Computed values

We ran r2SCAN on monoclinic CsKLi2Se4Ti (P2) and found that its electron effective mass is 1.89 m_0.
We ran r2SCAN+D3(BJ) on a 2D sheet of tetragonal AtNTh (P4/nmm) (number of layers: 2) and found that its electron effective mass is 0.56 m_0.
When ZnCdSn2O6 (R32) is calculated with PBEsol+U, the electron effective mass is 0.16 m_0.
When monoclinic BaLaO6SrTa (Cm) is calculated with LDA, the electron effective mass is 0.84 m_0.
We ran r2SCAN on cubic NiPbTh (F-43m) and found that its electron effective mass is 0.30 m_0.
When SnSi3O8 (P3m1) is calculated with EV93, the electron effective mass is 0.73 m_0.
We ran PBEsol on cubic perovskite Br3PbRb and found that its electron effective mass is 0.19 m_0.
When Ge4SSe3 (Cmc21) is calculated with HSE06, the electron effective mass is 0.24 m_0.
When a 2D sheet of orthorhombic C2N2H5Cl (Cmc21) (number of layers: 3) is calculated with rSCAN, the electron effective mass is 3.36 m_0.
We ran r2SCAN on tetragonal ClCrCs2I5In (I4mm) (remark: not the ground state) and found that its electron effective mass is 0.33 m_0.
When orthorhombic BaHISe (Cmc21) is calculated with PBEsol+D3(BJ), the electron effective mass is 0.38 m_0.
When monoclinic AgAuIn2O4 (P2/m) is calculated with HSE06, the electron effective mass is 0.48 m_0.